Simulation summary

formula	space group	system	theory	result
PbFe2I6	C2/m, #12	on the lattice of PbMn2I6	PBEsol+DMFT	largest lasting moment of a d shell in the paramagnet 3.891 μB; largest instantaneous moment of a d shell 3.906 μB
VNb	Cmmm, #65	on the lattice of TaNb	PBEsol+DMFT	largest lasting moment of a d shell in the paramagnet 0.870 μB; largest instantaneous moment of a d shell 2.126 μB; mass enhancement of the quasiparticles 1.642
ZnNiP	F-43m, #216	-	PBEsol+DMFT	largest lasting moment of a d shell in the paramagnet 0.101 μB; largest instantaneous moment of a d shell 0.959 μB; mass enhancement of the quasiparticles 1.389
TiCoNiAl	Pmmm	-	PBEsol+DMFT	largest lasting moment of a d shell in the paramagnet 0.220 μB; largest instantaneous moment of a d shell 1.613 μB; mass enhancement of the quasiparticles 1.333
HfZr2TiN2	Amm2, #38	-	PBEsol+DMFT	largest lasting moment of a d shell in the paramagnet 0.072 μB; largest instantaneous moment of a d shell 1.502 μB; mass enhancement of the quasiparticles 1.055
rock-salt molybdenum mononitride	-	-	PBEsol+DMFT	largest lasting moment of a d shell in the paramagnet 0.221 μB; largest instantaneous moment of a d shell 1.711 μB; mass enhancement of the quasiparticles 1.229
MoPt	Pmma, #51	-1% uniaxial strain along [001]	PBEsol+DMFT	largest lasting moment of a d shell in the paramagnet 0.103 μB; largest instantaneous moment of a d shell 1.756 μB; mass enhancement of the quasiparticles 1.082
V3In	Pm-3n, #223	-	PBEsol+DMFT	largest lasting moment of a d shell in the paramagnet 0.627 μB; largest instantaneous moment of a d shell 2.030 μB; mass enhancement of the quasiparticles 1.595
B19 MoIr	-	-	PBEsol+DMFT	largest lasting moment of a d shell in the paramagnet 0.102 μB; largest instantaneous moment of a d shell 1.757 μB
NbCu2	P6/mmm, #191	-	PBEsol+DMFT	largest lasting moment of a d shell in the paramagnet 0.058 μB; largest instantaneous moment of a d shell 1.757 μB; mass enhancement of the quasiparticles 1.092
312 MAX phase Ti3C2Ge	-	-	PBEsol+DMFT	largest lasting moment of a d shell in the paramagnet 0.058 μB; largest instantaneous moment of a d shell 1.546 μB; mass enhancement of the quasiparticles 1.093
Ti2Zn2Sn	Cmmm, #65	on the lattice of Sc2Zn2Sn	PBEsol+DMFT	largest lasting moment of a d shell in the paramagnet 0.390 μB; largest instantaneous moment of a d shell 1.783 μB; mass enhancement of the quasiparticles 1.383
CrB-type YCo	Cmcm	-	PBEsol+DMFT	largest lasting moment of a d shell in the paramagnet 0.264 μB; largest instantaneous moment of a d shell 1.461 μB; mass enhancement of the quasiparticles 1.414
half-Heusler ZrRhSb	-	-	PBEsol+DMFT	largest lasting moment of a d shell in the paramagnet 0.043 μB; largest instantaneous moment of a d shell 1.170 μB
Ti2CuAl3	R-3m, #166	+0.75% biaxial strain in the (11-20) plane	PBEsol+DMFT	largest lasting moment of a d shell in the paramagnet 0.389 μB; largest instantaneous moment of a d shell 1.686 μB; mass enhancement of the quasiparticles 1.301
CoInSn4	P4/mmm, #123	on the lattice of CoAuSn4	PBEsol+DMFT	largest lasting moment of a d shell in the paramagnet 0.143 μB; largest instantaneous moment of a d shell 1.350 μB; mass enhancement of the quasiparticles 1.143
MnCd3O4	Pmmm, #47	on the lattice of MgCd3O4	PBEsol+DMFT	largest lasting moment of a d shell in the paramagnet 4.853 μB; largest instantaneous moment of a d shell 4.867 μB
Ti2O	P42/mnm	-	PBEsol+DMFT	largest lasting moment of a d shell in the paramagnet 0.100 μB; largest instantaneous moment of a d shell 1.594 μB; mass enhancement of the quasiparticles 1.250
nickel metasilicate	R-3, #148	-2.25% uniaxial strain along [0001]	PBEsol+DMFT	largest lasting moment of a d shell in the paramagnet 1.880 μB; largest instantaneous moment of a d shell 1.911 μB
ZrNbAl3Ga	R3m, #160	-	PBEsol+DMFT	largest lasting moment of a d shell in the paramagnet 0.082 μB; largest instantaneous moment of a d shell 1.741 μB; mass enhancement of the quasiparticles 1.039
NbAgCo3Ni	R3m, #160	+0.75% biaxial strain in the (0001) plane	PBEsol+DMFT	largest lasting moment of a d shell in the paramagnet 0.526 μB; largest instantaneous moment of a d shell 1.775 μB; mass enhancement of the quasiparticles 1.842
AlNi2In	P63/mmc, #194	-	PBEsol+DMFT	largest lasting moment of a d shell in the paramagnet 0.040 μB; largest instantaneous moment of a d shell 0.950 μB; mass enhancement of the quasiparticles 1.218
Ba2ZrNbO6	Fm-3m, #225	-	PBEsol+DMFT	largest lasting moment of a d shell in the paramagnet 0.279 μB; largest instantaneous moment of a d shell 1.461 μB; mass enhancement of the quasiparticles 1.270
PtNi2Zn	I-4m2	-	PBEsol+DMFT	largest lasting moment of a d shell in the paramagnet 0.356 μB; largest instantaneous moment of a d shell 1.018 μB; mass enhancement of the quasiparticles 2.057
Zr2TiIr2In3	Amm2, #38	-	PBEsol+DMFT	largest lasting moment of a d shell in the paramagnet 0.070 μB; largest instantaneous moment of a d shell 1.575 μB; mass enhancement of the quasiparticles 1.037
CoSiN2	P63/mmc	on the lattice of CoCN2	PBEsol+DMFT	largest lasting moment of a d shell in the paramagnet 0.077 μB; largest instantaneous moment of a d shell 1.294 μB; mass enhancement of the quasiparticles 1.107
HfTiCN	Pmma	-	PBEsol+DMFT	largest lasting moment of a d shell in the paramagnet 0.088 μB; largest instantaneous moment of a d shell 1.480 μB; mass enhancement of the quasiparticles 1.089
CdI2-type vanadium diiodide	-	-	PBEsol+DMFT	largest lasting moment of a d shell in the paramagnet 3.023 μB; largest instantaneous moment of a d shell 3.115 μB
V8Pd	I4/mmm, #139	at 4.5 GPa	PBEsol+DMFT	largest lasting moment of a d shell in the paramagnet 0.215 μB; largest instantaneous moment of a d shell 1.912 μB; mass enhancement of the quasiparticles 1.284
ZrNi2Ag3	P6/mmm, #191	on the lattice of ZrNi2Zn3	PBEsol+DMFT	largest lasting moment of a d shell in the paramagnet 0.059 μB; largest instantaneous moment of a d shell 0.983 μB; mass enhancement of the quasiparticles 1.171
Ti2FeCoAl8	I4/mmm, #139	on the lattice of Mn2FeCoAl8	PBEsol+DMFT	largest lasting moment of a d shell in the paramagnet 0.478 μB; largest instantaneous moment of a d shell 1.635 μB; mass enhancement of the quasiparticles 1.476
NaFeO3	R-3, #148	-	PBEsol+DMFT	largest lasting moment of a d shell in the paramagnet 2.794 μB; largest instantaneous moment of a d shell 3.069 μB